First-principles data

Q: What does PBEsol give for the GaTe3Zr3(001) surface [P21/m]?
A: The specific surface energy is 0.3 J/m2.